Simulation summary

compound  symmetry  functional  bulk modulus B [GPa]
KBi5Nb4O18  Cm  r2SCAN  60
ZrRuP  Pnma  r2SCAN  221
Sn5Se4  P2_1/c  r2SCAN+rVV10  28
MgIn2GeN4  I-42m  r2SCAN+rVV10  152
CsNdS2  P6_3/mmc  r2SCAN+rVV10  44
ScInTe3  R3m  r2SCAN+rVV10  30
Mn6Fe7  C2/m  r2SCAN  105
TiPdCu2  Pmmn  r2SCAN+rVV10  174